DFT results

Q: What does r²SCAN give for Hf6RuRh5 (space group Cmmm)?
A: The ⟨q_Bader⟩(Hf) is 1.60 e, the ⟨q_Bader⟩(Ru) is -1.61 e and the ⟨q_Bader⟩(Rh) is -1.60 e.

Q: What does r²SCAN give for Ta12NbO33 (space group C2)?
A: The ⟨q_Bader⟩(Ta) is 3.07 e, the ⟨q_Bader⟩(Nb) is 2.78 e and the ⟨q_Bader⟩(O) is -1.20 e.

Q: What does r²SCAN give for In6Sn2Bi (space group C2/c)?
A: The ⟨q_Bader⟩(In) is 0.12 e, the ⟨q_Bader⟩(Sn) is -0.22 e and the ⟨q_Bader⟩(Bi) is -0.30 e.

Task: estimate the r²SCAN result for Cs2Li3AlO4 (space group Ibam).
Answer: ⟨q_Bader⟩(Cs) 0.80 e, ⟨q_Bader⟩(Li) 0.88 e, ⟨q_Bader⟩(Al) 2.52 e and ⟨q_Bader⟩(O) -1.69 e

Q: What does r²SCAN give for Ba2PdUO6 (space group C2/m)?
A: The ⟨q_Bader⟩(Ba) is 1.61 e, the ⟨q_Bader⟩(Pd) is 0.91 e, the ⟨q_Bader⟩(U) is 2.90 e and the ⟨q_Bader⟩(O) is -1.17 e.

Task: estimate the r²SCAN result for Li4BiInO6 (space group C2).
Answer: ⟨q_Bader⟩(Li) 0.91 e, ⟨q_Bader⟩(Bi) 2.52 e, ⟨q_Bader⟩(In) 1.90 e and ⟨q_Bader⟩(O) -1.34 e

Q: What does r²SCAN give for CsRbZnSn (space group P21/m)?
A: The ⟨q_Bader⟩(Cs) is 0.67 e, the ⟨q_Bader⟩(Rb) is 0.71 e, the ⟨q_Bader⟩(Zn) is -0.26 e and the ⟨q_Bader⟩(Sn) is -1.12 e.

Q: What does r²SCAN+rVV10 give for K2Pb2US6 (space group C2/m)?
A: The ⟨q_Bader⟩(K) is 0.83 e, the ⟨q_Bader⟩(Pb) is 1.08 e, the ⟨q_Bader⟩(U) is 2.18 e and the ⟨q_Bader⟩(S) is -1.00 e.

Q: What does r²SCAN+rVV10 give for C12H9Cl4N2O2 (space group P-1)?
A: The ⟨q_Bader⟩(C) is 0.35 e, the ⟨q_Bader⟩(H) is 0.19 e, the ⟨q_Bader⟩(O) is -1.20 e, the ⟨q_Bader⟩(N) is -1.34 e and the ⟨q_Bader⟩(Cl) is -0.22 e.

Task: estimate the r²SCAN+rVV10 result for CuSn2TeS3 (space group R-3m).
Answer: ⟨q_Bader⟩(Cu) 0.53 e, ⟨q_Bader⟩(Sn) 1.33 e, ⟨q_Bader⟩(Te) -0.46 e and ⟨q_Bader⟩(S) -0.91 e

Q: What does r²SCAN give for Sc7Pt2Te2 (space group Imm2)?
A: The ⟨q_Bader⟩(Sc) is 1.40 e, the ⟨q_Bader⟩(Pt) is -3.20 e and the ⟨q_Bader⟩(Te) is -1.69 e.

Q: What does r²SCAN+rVV10 give for Ca11Zn6Sb12 (space group C2/m)?
A: The ⟨q_Bader⟩(Ca) is 1.41 e, the ⟨q_Bader⟩(Zn) is 0.15 e and the ⟨q_Bader⟩(Sb) is -1.37 e.

Q: What does r²SCAN+rVV10 give for C9H16N2O3 (space group P-1)?
A: The ⟨q_Bader⟩(C) is 0.55 e, the ⟨q_Bader⟩(H) is 0.08 e, the ⟨q_Bader⟩(O) is -1.22 e and the ⟨q_Bader⟩(N) is -1.29 e.

Q: What does r²SCAN give for Ca2AuGa (space group P2_1/m)?
A: The ⟨q_Bader⟩(Ca) is 1.37 e, the ⟨q_Bader⟩(Au) is -1.70 e and the ⟨q_Bader⟩(Ga) is -1.03 e.

Q: What does r²SCAN give for Ho5Tl3 (space group P6_3/mcm)?
A: The ⟨q_Bader⟩(Ho) is 1.25 e and the ⟨q_Bader⟩(Tl) is -2.08 e.

Task: estimate the r²SCAN+U result for MnIn(BF4)F2 (space group C2).
Answer: ⟨q_Bader⟩(Mn) 1.65 e, ⟨q_Bader⟩(In) 0.92 e, ⟨q_Bader⟩(B) 2.52 e and ⟨q_Bader⟩(F) -0.85 e